Computed values

[transition-state theory on r2SCAN+rVV10] a single Mn adatom at an A step (with a square microfacet) of Re(0001) (remark: this method missed its lab check on barriers; functionals disagree on its spin): k_hop,down per path (T = 25 °C) = 270000 s⁻¹, k_hop,down per path (T = 100 °C) = 5.9e+06 s⁻¹, k_hop,down per path (T = 250 °C) = 2e+08 s⁻¹, k_hop,down per path (T = 400 °C) = 1.4e+09 s⁻¹
[transition-state theory on RPBE with r2SCAN+rVV10's prefactor] a single Zr adatom at an A step (with a square microfacet) of Al(111) (remark: the same calculation in r2SCAN+rVV10 missed its lab check on barriers; the adatom is metastable, as it's lower once it enters or rearranges the surface): k_hop,down per path (T = 25 °C) = 2.9e-08 s⁻¹, k_hop,down per path (T = 100 °C) = 0.00028 s⁻¹, k_hop,down per path (T = 250 °C) = 9.8 s⁻¹, k_hop,down per path (T = 400 °C) = 3300 s⁻¹
[transition-state theory on PBEsol with r2SCAN+rVV10's prefactor] lone Zn adatom on stepped Cu(111) at the B step (triangular microfacet) (remark: the same calculation in r2SCAN+rVV10 missed its lab check on barriers): k_hop,down per path (T = 25 °C) = 4.2e+07 s⁻¹, k_hop,down per path (T = 100 °C) = 3.7e+08 s⁻¹, k_hop,down per path (T = 250 °C) = 4.4e+09 s⁻¹, k_hop,down per path (T = 400 °C) = 1.7e+10 s⁻¹
[transition-state theory on PBEsol] lone Ag adatom on stepped Rh(111) at the B step (triangular microfacet) (remark: the same calculation in r2SCAN+rVV10 missed its lab check on barriers): k_hop,down per path (T = 25 °C) = 5600 s⁻¹, k_hop,down per path (T = 100 °C) = 270000 s⁻¹, k_hop,down per path (T = 250 °C) = 2.2e+07 s⁻¹, k_hop,down per path (T = 400 °C) = 2.6e+08 s⁻¹
[transition-state theory on RPBE with r2SCAN+rVV10's prefactor] single Mg adatom at a close-packed step of Ir(100) (remark: the same calculation in r2SCAN+rVV10 missed its lab check on barriers): k_hop,down per path (T = 25 °C) = 0.0037 s⁻¹, k_hop,down per path (T = 100 °C) = 4.2 s⁻¹, k_hop,down per path (T = 250 °C) = 13000 s⁻¹, k_hop,down per path (T = 400 °C) = 1.1e+06 s⁻¹